{"compound": "a-Ge19As27Te40Se14 (at.%)", "method": "r2SCAN+rVV10", "remark": "a learned potential made the glass; this method failed its lab check; its conductivities tend to be low", "κ_AF at 600 K [W/(m·K)]": 0.133}
{"compound": "a-Si0.63Ca0.37O0.62N0.67", "method": "r2SCAN+rVV10", "remark": "a learned potential made the glass; this method failed its lab check; its conductivities tend to be low", "κ_AF at 600 K [W/(m·K)]": 1.11}
{"compound": "amorphous Si57H43 at 1.706 g/cm³", "method": "r2SCAN+rVV10", "remark": "a learned potential made the glass; this method failed its lab check; its conductivities tend to be low", "κ_AF at 600 K [W/(m·K)]": 0.462}
{"compound": "a-SiO2–GeO2–ZnO–TiO2 (56 mol% SiO2, 25 mol% GeO2, 12 mol% ZnO, 7 mol% TiO2)", "method": "r2SCAN+rVV10", "remark": "a learned potential made the glass; this method failed its lab check; its conductivities tend to be low", "κ_AF at 600 K [W/(m·K)]": 0.773}
{"compound": "a-HfO2-ZrO2 (molar ratio 82:18)", "method": "r2SCAN+rVV10", "remark": "a learned potential made the glass; this method failed its lab check; its conductivities tend to be low", "κ_AF at 600 K [W/(m·K)]": 1.05}
{"compound": "a-SiO2–ZnO–Al2O3 (67 mol% SiO2, 26.6 mol% ZnO, 6.4 mol% Al2O3)", "method": "r2SCAN+rVV10", "remark": "a learned potential made the glass; this method failed its lab check; its conductivities tend to be low", "κ_AF at 600 K [W/(m·K)]": 0.944}
{"compound": "amorphous Zn74In13W13 oxide", "method": "r2SCAN+rVV10", "remark": "a learned potential made the glass; this method failed its lab check; its conductivities tend to be low", "κ_AF at 600 K [W/(m·K)]": 0.762}
{"compound": "amorphous Ge50Se25Te25", "method": "r2SCAN+rVV10", "remark": "a learned potential made the glass; this method failed its lab check; its conductivities tend to be low", "κ_AF at 100 K [W/(m·K)]": 0.164, "κ_AF at 150 K [W/(m·K)]": 0.174, "κ_AF at 200 K [W/(m·K)]": 0.178, "κ_AF at 250 K [W/(m·K)]": 0.180, "κ_AF at 400 K [W/(m·K)]": 0.182, "κ_AF at 500 K [W/(m·K)]": 0.182}
{"compound": "a-ZnO-SnO2-In2O3 (molar ratio 68.1:23.8:8.1)", "method": "r2SCAN+rVV10", "remark": "a learned potential made the glass; this method failed its lab check; its conductivities tend to be low", "κ_AF at 100 K [W/(m·K)]": 0.467, "κ_AF at 150 K [W/(m·K)]": 0.606, "κ_AF at 200 K [W/(m·K)]": 0.701, "κ_AF at 250 K [W/(m·K)]": 0.765, "κ_AF at 400 K [W/(m·K)]": 0.861, "κ_AF at 500 K [W/(m·K)]": 0.889}
{"compound": "a-In2O3–SiO2–ZnO (78.6 mol% In2O3, 10.7 mol% SiO2, 10.7 mol% ZnO)", "method": "r2SCAN+rVV10", "remark": "a learned potential made the glass; this method failed its lab check; its conductivities tend to be low", "κ_AF at 600 K [W/(m·K)]": 0.850}
{"compound": "a-Al2O3–SiO2 (33.3 mol% Al2O3, 66.7 mol% SiO2)", "method": "r2SCAN+rVV10", "remark": "a learned potential made the glass; this method failed its lab check; its conductivities tend to be low", "κ_AF at 100 K [W/(m·K)]": 0.463, "κ_AF at 150 K [W/(m·K)]": 0.673, "κ_AF at 200 K [W/(m·K)]": 0.824, "κ_AF at 250 K [W/(m·K)]": 0.934, "κ_AF at 400 K [W/(m·K)]": 1.12, "κ_AF at 500 K [W/(m·K)]": 1.19}
{"compound": "amorphous C65B26N9 at 2.382 g/cm³", "method": "r2SCAN+rVV10", "remark": "a learned potential made the glass; this method failed its lab check; its conductivities tend to be low", "κ_AF at 100 K [W/(m·K)]": 0.449, "κ_AF at 150 K [W/(m·K)]": 0.829, "κ_AF at 200 K [W/(m·K)]": 1.21, "κ_AF at 250 K [W/(m·K)]": 1.56, "κ_AF at 400 K [W/(m·K)]": 2.30, "κ_AF at 500 K [W/(m·K)]": 2.59}
{"compound": "amorphous Ga66Zn18In8Sn8 oxide", "method": "r2SCAN+rVV10", "remark": "a learned potential made the glass; this method failed its lab check; its conductivities tend to be low", "κ_AF at 100 K [W/(m·K)]": 0.465, "κ_AF at 150 K [W/(m·K)]": 0.613, "κ_AF at 200 K [W/(m·K)]": 0.712, "κ_AF at 250 K [W/(m·K)]": 0.780, "κ_AF at 400 K [W/(m·K)]": 0.887, "κ_AF at 500 K [W/(m·K)]": 0.920}
{"compound": "a-SiO2–SrO–BaO (58 mol% SiO2, 35 mol% SrO, 7 mol% BaO)", "method": "r2SCAN+rVV10", "remark": "a learned potential made the glass; this method failed its lab check; its conductivities tend to be low", "κ_AF at 600 K [W/(m·K)]": 0.648}
{"compound": "a-Si73C27 (ρ = 2.321 g/cm³)", "method": "r2SCAN+rVV10", "remark": "a learned potential made the glass; this method failed its lab check; its conductivities tend to be low", "κ_AF at 100 K [W/(m·K)]": 0.386, "κ_AF at 150 K [W/(m·K)]": 0.544, "κ_AF at 200 K [W/(m·K)]": 0.639, "κ_AF at 250 K [W/(m·K)]": 0.698, "κ_AF at 400 K [W/(m·K)]": 0.778, "κ_AF at 500 K [W/(m·K)]": 0.800}
{"compound": "amorphous Hf37Ta31Al25Zr7 oxide", "method": "r2SCAN+rVV10", "remark": "a learned potential made the glass; this method failed its lab check; its conductivities tend to be low", "κ_AF at 100 K [W/(m·K)]": 0.373, "κ_AF at 150 K [W/(m·K)]": 0.519, "κ_AF at 200 K [W/(m·K)]": 0.630, "κ_AF at 250 K [W/(m·K)]": 0.713, "κ_AF at 400 K [W/(m·K)]": 0.855, "κ_AF at 500 K [W/(m·K)]": 0.901}